the reaction Cu(hfac)* → Cu(CF3C(O)CC(CF3)O)* + H* on Cu(111) (hfac: hexafluoroacetylacetonate) was studied in RPBE//rev-vdW-DF2 (remark: this method puts whole depositions too far uphill), where its reaction energy for separately adsorbed reactants and products equals 1.60 eV. A top Al atom (originally bonded to 3 F and 3 O) carrying 2 CO on (0001) surface of fluorinated α-Al2O3, 10.2 F atoms/nm² (in a rebuilt form of the surface, 1.37 nm² cell) was studied in r2SCAN+rVV10 (remark: a state may be metastable; the starting site has a lower form; the surface has many rebuilt forms, and lower ones may exist), where its atomic charge of Al from Bader analysis equals 2.59 e, its combined Bader charge of the ligands equals 0.00 e, its outward atomic displacement of Al equals -0.08 Å, its minimum bond length of the Al atom to the surface equals 1.75 Å and its number of bonds still linking the Al atom to the surface equals 4.